Simulation summary

Calculations on the (11-20) face of BaSrPBr (R3m) (9.0 Å thick film) with LDA (remark: doubtful: it includes the strain energy of another functional's geometry) yield a γ_surf of 0.68 J/m2. Calculations on the (11-20) face of TiV3C2P2 (P3m1) (4.6 Å thick film) with r2SCAN yield a γ_surf of 2.55 J/m2. Calculations on the (010) face of La3Al3Si (Imm2) (6.6 Å thick film) with PET-MAD-S 1.6 (machine-learned potential) yield a γ_surf of 1.19 J/m2. With LDA, we obtain for the (110) surface of Ni3AgAl4 (P4/mmm) (8.1 Å film) (remark: doubtful: it includes the strain energy of another functional's geometry) a γ_surf of 1.77 J/m2. With LDA, we obtain for the (001) face of YMoO3 (Pnma) (10.4 Å thick film) (remark: not the ground state; doubtful: it includes the strain energy of another functional's geometry) a γ_surf of 1.86 J/m2. With r2SCAN, we obtain for the (010) face of dicopper tin trisulfide (Imm2) (22.8 Å thick film) a γ_surf of 0.36 J/m2. Calculations on the (11-20) face of PbCdSnS3 (P3m1) (4.0 Å thick film) with r2SCAN+rVV10 yield a γ_surf of 0.27 J/m2. Calculations on the (100) surface of La3NiCu3 (C2/m) (10.0 Å film) with PBEsol yield a γ_surf of 1.19 J/m2. Calculations on the (110) face of strontium metavanadate (C2/m) (10.0 Å thick film) with SevenNet-l3i5 (machine-learned potential) yield a γ_surf of 0.41 J/m2. Calculations on the (001) face of PtPd8Sn2 (Immm) (11.8 Å thick film) with MACE-MPA-0 (machine-learned potential) yield a γ_surf of 1.30 J/m2. Calculations on the (100) face of LaCuIn3 (I4mm) (6.8 Å thick film) with WC (remark: doubtful: it includes the strain energy of another functional's geometry) yield a γ_surf of 1.05 J/m2. Calculations on the (010) face of MnFe2Co3 (Cmmm) (8.0 Å thick film) with HSE06 (remark: doubtful: it includes the strain energy of another functional's geometry) yield a γ_surf of 1.99 J/m2. With r2SCAN+D3(BJ)+SOC, we obtain for the (111) face of Ti6CSb2 (Fm-3m) (4.8 Å thick film) (remark: doubtful: it includes the strain energy of another functional's geometry) a γ_surf of 1.82 J/m2. Calculations on the (001) surface of ZrTiN2 (I41/amd) (10.9 Å film) with PET-OMAD-S (machine-learned potential) yield a γ_surf of 1.39 J/m2. Calculations on the (101) face of CsRu2As2 (I4/mmm) (7.7 Å thick film) with PBEsol yield a γ_surf of 1.16 J/m2. With LDA, we obtain for the (100) surface of Li2InSbSe4 (I-4m2) (8.4 Å film) (remark: doubtful: it includes the strain energy of another functional's geometry) a γ_surf of 0.44 J/m2. With r2SCAN+SOC, we obtain for the (111) face of ceria (CeO2) (12.5 Å thick film) a γ_surf of 0.86 J/m2. Experiment gives CeO2 (Fm-3m) a mean surface energy of 1.16 J/m² (surface enthalpy, anhydrous surface, averaged over facets, calorimetry on nanoparticles). With r2SCAN, we obtain for the (10-11) surface of LaYO3 (R-3) (9.8 Å film) a γ_surf of 1.35 J/m2. Calculations on the (001) surface of PuPt (Cmcm) (4.2 Å film) with PBEsol+SOC yield a γ_surf of 1.46 J/m2. With r2SCAN, we obtain for the (110) face of Sr2AgGa (P4/mmm) (5.4 Å thick film) a γ_surf of 0.48 J/m2. Calculations on the (0001) surface of Mn3Ni (P63/mmc) (3.9 Å film) with PET-OMat-S (machine-learned potential) yield a γ_surf of 2.37 J/m2. With PBEsol, we obtain for the (100) face of Ir8Rh (I4/mmm) (12.2 Å thick film) a γ_surf of 3.44 J/m2. With PBEsol, we obtain for the (010) face of BaCuCrTe3 (P2_1/m) (6.3 Å thick film) a γ_surf of 0.56 J/m2. Calculations on the (10-11) surface of TiAu3Zn3 (R-3) (11.0 Å film) with HSE06 (remark: doubtful: it includes the strain energy of another functional's geometry) yield a γ_surf of 1.03 J/m2.